First-principles data

Compound; Space group; System; Functional; Distance between the aluminum and boron atoms in the most energetically favorable arrangement found [Å]
Ru; P63/mmc; Al-B pair (Al on Ru's site and interstitial B), 96-site supercell; r²SCAN; 3.31